Simulation summary

DFT-r2SCAN gives an O atom (bonded to 3 Ga; 2.84 Å from the defect) at an O vacancy with one H 2.4 Å away (charge -1; as H on metal; the missing O was bonded to 4 Ga; the metals nearest to the vacant site are Ga at 1.2 Å, Ga at 1.5 Å, Ga at 3.2 Å, Ga at 3.4 Å and Ga at 3.4 Å) in amorphous Ga2O3 (remark: such values missed their lab check; a learned potential made the glass; metals trap two of the electrons) a ¹⁷O quadrupole coupling constant (C_Q) of 5.68 MHz and an asymmetry parameter η of the electric field gradient tensor of 0.30.

DFT-r2SCAN predicts that a Mn interstitial (Mnᵢ) in tetragonal rutile stannic oxide (in the lowest form on its migration path) (remark: not checked against measurements) has a relaxation volume (charge state +2, electron reservoir at the VBM) of 12.5 Å³ and a defect relaxation volume in charge state +2 at EF = E_CBM of 29.6 Å³.